low-density amorphous structure of InGaZnO4 at 5.53 grams per cubic centimetre, In atom (bonded to 5 O; to 6 O without the defect; 2.30 Å from the defect) at an O vacancy (charge +2; the missing O was bonded to 1 In and 2 Ga; nearest metals In at 2.3 Å, Ga at 2.5 Å, Zn at 2.9 Å, Ga at 3.1 Å and Ga at 3.5 Å)
functional: LAK on r²SCAN geometries
remark: such values missed their lab check, which had only other elements; a learned potential made the glass
C_Q(¹¹⁵In): 238 MHz